G0W0@ωB97X-D3(BJ)//ωB97X-D3(BJ) gives gaseous AsO (name: arsenic monoxide) (remark: not checked against measurements) a binding energy of occupied level 7 (counted from the highest, with levels of like energy grouped) of 29.6 eV.

G0W0@ωB97X-D3(BJ)//ωB97X-D3(BJ) predicts that gaseous TiHCl (name: chlorohydridotitanium) (remark: not checked against measurements) has a binding energy of occupied level 7 (counted from the highest, with levels of like energy grouped) of 12.6 eV and a binding energy of occupied level 8 (counted from the highest, with levels of like energy grouped) of 23.9 eV.

G0W0@ωB97X-D3(BJ)//ωB97X-D3(BJ) predicts that gaseous PMe (name: methylphosphorus) (remark: not checked against measurements) has a binding energy of occupied level 7 (counted from the highest, with levels of like energy grouped) of 18.4 eV and a binding energy of occupied level 8 (counted from the highest, with levels of like energy grouped) of 23.5 eV.

G0W0@ωB97X-D3(BJ)//ωB97X-D3(BJ) predicts that gaseous ScH(OiPr)2 (name: hydridodiisopropoxoscandium) (remark: not checked against measurements) has a binding energy of occupied level 7 (counted from the highest, with levels of like energy grouped) of 13.9 eV, a binding energy of occupied level 8 (counted from the highest, with levels of like energy grouped) of 14.8 eV, a binding energy of occupied level 9 (counted from the highest, with levels of like energy grouped) of 15.4 eV, a binding energy of occupied level 10 (counted from the highest, with levels of like energy grouped) of 16.2 eV, a binding energy of occupied level 11 (counted from the highest, with levels of like energy grouped) of 19.2 eV and a binding energy of occupied level 12 (counted from the highest, with levels of like energy grouped) of 22.5 eV.

G0W0@ωB97X-D3(BJ)//ωB97X-D3(BJ) predicts that gaseous PhPO3H2 (name: phenylphosphonic acid) has a binding energy of occupied level 7 (counted from the highest, with levels of like energy grouped) of 13.2 eV, a binding energy of occupied level 8 (counted from the highest, with levels of like energy grouped) of 13.3 eV, a binding energy of occupied level 9 (counted from the highest, with levels of like energy grouped) of 13.8 eV, a binding energy of occupied level 10 (counted from the highest, with levels of like energy grouped) of 14.9 eV, a binding energy of occupied level 11 (counted from the highest, with levels of like energy grouped) of 14.9 eV and a binding energy of occupied level 12 (counted from the highest, with levels of like energy grouped) of 15.5 eV.

G0W0@ωB97X-D3(BJ)//ωB97X-D3(BJ) gives gaseous ZrCl3(OAc) (name: (acetato)trichlorozirconium) (remark: not checked against measurements) a binding energy of occupied level 7 (counted from the highest, with levels of like energy grouped) of 13.0 eV, a binding energy of occupied level 8 (counted from the highest, with levels of like energy grouped) of 13.3 eV, a binding energy of occupied level 9 (counted from the highest, with levels of like energy grouped) of 13.5 eV, a binding energy of occupied level 10 (counted from the highest, with levels of like energy grouped) of 15.1 eV, a binding energy of occupied level 11 (counted from the highest, with levels of like energy grouped) of 15.5 eV and a binding energy of occupied level 12 (counted from the highest, with levels of like energy grouped) of 17.2 eV.

G0W0@ωB97X-D3(BJ)//ωB97X-D3(BJ) gives gaseous LaI2 (name: lanthanum diiodide) (remark: not checked against measurements) a binding energy of occupied level 7 (counted from the highest, with levels of like energy grouped) of 26.2 eV and a binding energy of occupied level 8 (counted from the highest, with levels of like energy grouped) of 26.5 eV.

G0W0@ωB97X-D3(BJ)//ωB97X-D3(BJ) gives gaseous ScCl2(SH) (name: dichloro(sulfanyl)scandium) (remark: not checked against measurements) a binding energy of occupied level 7 (counted from the highest, with levels of like energy grouped) of 14.2 eV, a binding energy of occupied level 8 (counted from the highest, with levels of like energy grouped) of 22.1 eV and a binding energy of occupied level 9 (counted from the highest, with levels of like energy grouped) of 24.4 eV.

G0W0@ωB97X-D3(BJ)//ωB97X-D3(BJ) predicts that gaseous Ir(acac)(CO) (name: (acetylacetonato)(carbonyl)iridium) (remark: not checked against measurements) has a binding energy of occupied level 7 (counted from the highest, with levels of like energy grouped) of 12.1 eV, a binding energy of occupied level 8 (counted from the highest, with levels of like energy grouped) of 13.2 eV, a binding energy of occupied level 9 (counted from the highest, with levels of like energy grouped) of 13.6 eV, a binding energy of occupied level 10 (counted from the highest, with levels of like energy grouped) of 14.1 eV, a binding energy of occupied level 11 (counted from the highest, with levels of like energy grouped) of 14.3 eV and a binding energy of occupied level 12 (counted from the highest, with levels of like energy grouped) of 14.7 eV.

G0W0@ωB97X-D3(BJ)//ωB97X-D3(BJ) gives gaseous CFI2 (name: fluorodiiodomethyl radical) (remark: not checked against measurements) a binding energy of occupied level 7 (counted from the highest, with levels of like energy grouped) of 12.0 eV, a binding energy of occupied level 8 (counted from the highest, with levels of like energy grouped) of 12.3 eV, a binding energy of occupied level 9 (counted from the highest, with levels of like energy grouped) of 12.6 eV, a binding energy of occupied level 10 (counted from the highest, with levels of like energy grouped) of 15.8 eV, a binding energy of occupied level 11 (counted from the highest, with levels of like energy grouped) of 16.5 eV and a binding energy of occupied level 12 (counted from the highest, with levels of like energy grouped) of 16.7 eV.

G0W0@ωB97X-D3(BJ)//ωB97X-D3(BJ) gives gaseous GeH3(NH2) (name: aminogermane) (remark: not checked against measurements) a binding energy of occupied level 7 (counted from the highest, with levels of like energy grouped) of 26.7 eV.

G0W0@ωB97X-D3(BJ)//ωB97X-D3(BJ) gives gaseous InMe(OSiH3) (name: methyl(siloxo)indium) (remark: not checked against measurements) a binding energy of occupied level 7 (counted from the highest, with levels of like energy grouped) of 12.8 eV, a binding energy of occupied level 8 (counted from the highest, with levels of like energy grouped) of 14.0 eV, a binding energy of occupied level 9 (counted from the highest, with levels of like energy grouped) of 14.4 eV, a binding energy of occupied level 10 (counted from the highest, with levels of like energy grouped) of 14.4 eV, a binding energy of occupied level 11 (counted from the highest, with levels of like energy grouped) of 14.5 eV and a binding energy of occupied level 12 (counted from the highest, with levels of like energy grouped) of 17.3 eV.

G0W0@ωB97X-D3(BJ)//ωB97X-D3(BJ) gives gaseous WSF (name: fluorosulfidotungsten) (remark: not checked against measurements) a binding energy of occupied level 7 (counted from the highest, with levels of like energy grouped) of 11.4 eV, a binding energy of occupied level 8 (counted from the highest, with levels of like energy grouped) of 15.3 eV, a binding energy of occupied level 9 (counted from the highest, with levels of like energy grouped) of 16.2 eV, a binding energy of occupied level 10 (counted from the highest, with levels of like energy grouped) of 20.8 eV and a binding energy of occupied level 11 (counted from the highest, with levels of like energy grouped) of 36.0 eV.

G0W0@ωB97X-D3(BJ)//ωB97X-D3(BJ) predicts that gaseous Ni(acac) (name: (acetylacetonato)nickel) (remark: not checked against measurements) has a binding energy of occupied level 7 (counted from the highest, with levels of like energy grouped) of 8.4 eV, a binding energy of occupied level 8 (counted from the highest, with levels of like energy grouped) of 8.6 eV, a binding energy of occupied level 9 (counted from the highest, with levels of like energy grouped) of 8.9 eV, a binding energy of occupied level 10 (counted from the highest, with levels of like energy grouped) of 9.0 eV, a binding energy of occupied level 11 (counted from the highest, with levels of like energy grouped) of 10.2 eV and a binding energy of occupied level 12 (counted from the highest, with levels of like energy grouped) of 11.1 eV.

G0W0@ωB97X-D3(BJ)//ωB97X-D3(BJ) gives gaseous Hf(NH2)4 (name: tetraamidohafnium) (remark: not checked against measurements) a binding energy of occupied level 7 (counted from the highest, with levels of like energy grouped) of 25.3 eV.

G0W0@ωB97X-D3(BJ)//ωB97X-D3(BJ) predicts that gaseous SiMe2(OSiMe3) (name: dimethyl(trimethylsiloxo)silicon) (remark: not checked against measurements) has a binding energy of occupied level 7 (counted from the highest, with levels of like energy grouped) of 13.0 eV, a binding energy of occupied level 8 (counted from the highest, with levels of like energy grouped) of 13.7 eV, a binding energy of occupied level 9 (counted from the highest, with levels of like energy grouped) of 14.0 eV, a binding energy of occupied level 10 (counted from the highest, with levels of like energy grouped) of 14.4 eV, a binding energy of occupied level 11 (counted from the highest, with levels of like energy grouped) of 14.7 eV and a binding energy of occupied level 12 (counted from the highest, with levels of like energy grouped) of 15.0 eV.

G0W0@ωB97X-D3(BJ)//ωB97X-D3(BJ) gives gaseous NbEtCl4 (name: tetrachloro(ethyl)niobium) (remark: not checked against measurements) a binding energy of occupied level 7 (counted from the highest, with levels of like energy grouped) of 12.9 eV, a binding energy of occupied level 8 (counted from the highest, with levels of like energy grouped) of 13.4 eV, a binding energy of occupied level 9 (counted from the highest, with levels of like energy grouped) of 13.4 eV, a binding energy of occupied level 10 (counted from the highest, with levels of like energy grouped) of 13.8 eV, a binding energy of occupied level 11 (counted from the highest, with levels of like energy grouped) of 14.0 eV and a binding energy of occupied level 12 (counted from the highest, with levels of like energy grouped) of 14.0 eV.

G0W0@ωB97X-D3(BJ)//ωB97X-D3(BJ) gives gaseous BBrI2 (name: bromodiiodoborane) a binding energy of occupied level 7 (counted from the highest, with levels of like energy grouped) of 13.5 eV and a binding energy of occupied level 8 (counted from the highest, with levels of like energy grouped) of 16.2 eV.

G0W0@ωB97X-D3(BJ)//ωB97X-D3(BJ) gives gaseous SbI2 (name: antimony diiodide) (remark: not checked against measurements) a binding energy of occupied level 7 (counted from the highest, with levels of like energy grouped) of 11.9 eV, a binding energy of occupied level 8 (counted from the highest, with levels of like energy grouped) of 16.5 eV, a binding energy of occupied level 9 (counted from the highest, with levels of like energy grouped) of 17.3 eV, a binding energy of occupied level 10 (counted from the highest, with levels of like energy grouped) of 21.1 eV and a binding energy of occupied level 11 (counted from the highest, with levels of like energy grouped) of 21.9 eV.

G0W0@ωB97X-D3(BJ)//ωB97X-D3(BJ) gives gaseous WO2I (name: iododioxotungsten) (remark: not checked against measurements) a binding energy of occupied level 7 (counted from the highest, with levels of like energy grouped) of 13.1 eV, a binding energy of occupied level 8 (counted from the highest, with levels of like energy grouped) of 13.5 eV, a binding energy of occupied level 9 (counted from the highest, with levels of like energy grouped) of 13.8 eV, a binding energy of occupied level 10 (counted from the highest, with levels of like energy grouped) of 14.3 eV, a binding energy of occupied level 11 (counted from the highest, with levels of like energy grouped) of 14.6 eV and a binding energy of occupied level 12 (counted from the highest, with levels of like energy grouped) of 21.8 eV.

G0W0@ωB97X-D3(BJ)//ωB97X-D3(BJ) gives gaseous MoO2Cl(NEtMe) (name: chloro(ethylmethylamido)dioxomolybdenum) (remark: not checked against measurements) a binding energy of occupied level 7 (counted from the highest, with levels of like energy grouped) of 13.3 eV, a binding energy of occupied level 8 (counted from the highest, with levels of like energy grouped) of 13.5 eV, a binding energy of occupied level 9 (counted from the highest, with levels of like energy grouped) of 13.6 eV, a binding energy of occupied level 10 (counted from the highest, with levels of like energy grouped) of 14.0 eV, a binding energy of occupied level 11 (counted from the highest, with levels of like energy grouped) of 14.4 eV and a binding energy of occupied level 12 (counted from the highest, with levels of like energy grouped) of 14.6 eV.

G0W0@ωB97X-D3(BJ)//ωB97X-D3(BJ) predicts that gaseous PH2(OEt) (name: ethoxyphosphine) has a binding energy of occupied level 7 (counted from the highest, with levels of like energy grouped) of 14.8 eV, a binding energy of occupied level 8 (counted from the highest, with levels of like energy grouped) of 16.6 eV and a binding energy of occupied level 9 (counted from the highest, with levels of like energy grouped) of 16.8 eV.

G0W0@ωB97X-D3(BJ)//ωB97X-D3(BJ) gives gaseous CrBr4 (name: chromium tetrabromide) (remark: not checked against measurements) a binding energy of occupied level 7 (counted from the highest, with levels of like energy grouped) of 12.8 eV, a binding energy of occupied level 8 (counted from the highest, with levels of like energy grouped) of 13.3 eV, a binding energy of occupied level 9 (counted from the highest, with levels of like energy grouped) of 13.4 eV, a binding energy of occupied level 10 (counted from the highest, with levels of like energy grouped) of 24.3 eV and a binding energy of occupied level 11 (counted from the highest, with levels of like energy grouped) of 24.7 eV.

G0W0@ωB97X-D3(BJ)//ωB97X-D3(BJ) gives gaseous Hf(NMe2)(OH)2 (name: (dimethylamido)dihydroxohafnium) (remark: not checked against measurements) a binding energy of occupied level 7 (counted from the highest, with levels of like energy grouped) of 12.9 eV, a binding energy of occupied level 8 (counted from the highest, with levels of like energy grouped) of 13.7 eV, a binding energy of occupied level 9 (counted from the highest, with levels of like energy grouped) of 14.9 eV, a binding energy of occupied level 10 (counted from the highest, with levels of like energy grouped) of 15.3 eV, a binding energy of occupied level 11 (counted from the highest, with levels of like energy grouped) of 15.5 eV and a binding energy of occupied level 12 (counted from the highest, with levels of like energy grouped) of 16.1 eV.

G0W0@ωB97X-D3(BJ)//ωB97X-D3(BJ) gives gaseous TaO(OMe)3 (name: trimethoxooxotantalum) (remark: not checked against measurements) a binding energy of occupied level 7 (counted from the highest, with levels of like energy grouped) of 16.0 eV, a binding energy of occupied level 8 (counted from the highest, with levels of like energy grouped) of 22.3 eV, a binding energy of occupied level 9 (counted from the highest, with levels of like energy grouped) of 26.1 eV and a binding energy of occupied level 10 (counted from the highest, with levels of like energy grouped) of 30.6 eV.

G0W0@ωB97X-D3(BJ)//ωB97X-D3(BJ) predicts that gaseous WF2 (name: tungsten difluoride) (remark: not checked against measurements; a ground state's spin is unsure) has a binding energy of occupied level 7 (counted from the highest, with levels of like energy grouped) of 18.3 eV, a binding energy of occupied level 8 (counted from the highest, with levels of like energy grouped) of 36.3 eV and a binding energy of occupied level 9 (counted from the highest, with levels of like energy grouped) of 37.5 eV.

G0W0@ωB97X-D3(BJ)//ωB97X-D3(BJ) predicts that gaseous Sb(OMe) (name: methoxoantimony) (remark: not checked against measurements) has a binding energy of occupied level 7 (counted from the highest, with levels of like energy grouped) of 14.4 eV, a binding energy of occupied level 8 (counted from the highest, with levels of like energy grouped) of 15.3 eV, a binding energy of occupied level 9 (counted from the highest, with levels of like energy grouped) of 15.5 eV, a binding energy of occupied level 10 (counted from the highest, with levels of like energy grouped) of 17.0 eV, a binding energy of occupied level 11 (counted from the highest, with levels of like energy grouped) of 17.8 eV and a binding energy of occupied level 12 (counted from the highest, with levels of like energy grouped) of 22.2 eV.

G0W0@ωB97X-D3(BJ)//ωB97X-D3(BJ) predicts that gaseous AlFBr (name: bromofluoroaluminium) (remark: not checked against measurements) has a binding energy of occupied level 7 (counted from the highest, with levels of like energy grouped) of 24.3 eV and a binding energy of occupied level 8 (counted from the highest, with levels of like energy grouped) of 36.2 eV.

G0W0@ωB97X-D3(BJ)//ωB97X-D3(BJ) predicts that gaseous Y(NH2)(NMe2)2 (name: amidobis(dimethylamido)yttrium) (remark: not checked against measurements) has a binding energy of occupied level 7 (counted from the highest, with levels of like energy grouped) of 13.5 eV, a binding energy of occupied level 8 (counted from the highest, with levels of like energy grouped) of 14.6 eV, a binding energy of occupied level 9 (counted from the highest, with levels of like energy grouped) of 15.0 eV, a binding energy of occupied level 10 (counted from the highest, with levels of like energy grouped) of 15.0 eV, a binding energy of occupied level 11 (counted from the highest, with levels of like energy grouped) of 15.3 eV and a binding energy of occupied level 12 (counted from the highest, with levels of like energy grouped) of 19.4 eV.

G0W0@ωB97X-D3(BJ)//ωB97X-D3(BJ) gives gaseous Ta(iPr)Cl4 (name: tetrachloro(isopropyl)tantalum) (remark: not checked against measurements) a binding energy of occupied level 7 (counted from the highest, with levels of like energy grouped) of 13.0 eV, a binding energy of occupied level 8 (counted from the highest, with levels of like energy grouped) of 13.1 eV, a binding energy of occupied level 9 (counted from the highest, with levels of like energy grouped) of 13.5 eV, a binding energy of occupied level 10 (counted from the highest, with levels of like energy grouped) of 13.7 eV, a binding energy of occupied level 11 (counted from the highest, with levels of like energy grouped) of 14.1 eV and a binding energy of occupied level 12 (counted from the highest, with levels of like energy grouped) of 14.5 eV.

G0W0@ωB97X-D3(BJ)//ωB97X-D3(BJ) predicts that gaseous ZrCl3(OSiMe3) (name: trichloro(trimethylsiloxo)zirconium) (remark: not checked against measurements) has a binding energy of occupied level 7 (counted from the highest, with levels of like energy grouped) of 13.5 eV, a binding energy of occupied level 8 (counted from the highest, with levels of like energy grouped) of 13.7 eV, a binding energy of occupied level 9 (counted from the highest, with levels of like energy grouped) of 14.0 eV, a binding energy of occupied level 10 (counted from the highest, with levels of like energy grouped) of 14.4 eV, a binding energy of occupied level 11 (counted from the highest, with levels of like energy grouped) of 14.8 eV and a binding energy of occupied level 12 (counted from the highest, with levels of like energy grouped) of 15.1 eV.

G0W0@ωB97X-D3(BJ)//ωB97X-D3(BJ) predicts that gaseous BMe2(Me-amd) (name: (N,N'-dimethylacetamidinato)dimethylborane) has a binding energy of occupied level 7 (counted from the highest, with levels of like energy grouped) of 13.0 eV, a binding energy of occupied level 8 (counted from the highest, with levels of like energy grouped) of 13.4 eV, a binding energy of occupied level 9 (counted from the highest, with levels of like energy grouped) of 13.9 eV, a binding energy of occupied level 10 (counted from the highest, with levels of like energy grouped) of 14.1 eV, a binding energy of occupied level 11 (counted from the highest, with levels of like energy grouped) of 14.5 eV and a binding energy of occupied level 12 (counted from the highest, with levels of like energy grouped) of 14.9 eV.